Calculated properties

Within PET-OMAD-S+D3(BJ) (machine-learned potential), Ag4TeSe (space group P21) (remark: doubtful: it relaxed to a cell whose proportions differ from the given one's by over 8%) is found to have a mean atomic volume of 19 Å³/atom.